Simulation summary

Ru migration in bulk Ir was studied in GGA-PBEsol (remark: the same calculation in r2SCAN missed its lab check), where its energy of the substitutional Ru above the most stable state of Ru there equals 0.00 eV. Ru diffusion along the fcc Rh Σ3[1-10](111) STGB was studied in RPBE (remark: the same calculation in r2SCAN missed its lab check), where its energy of the substitutional Ru above the most stable state of Ru there equals 0.00 eV and its energy of the pair of substitutional Ru and a vacancy on Rh sites above the most stable state of Ru there equals 1.49 eV.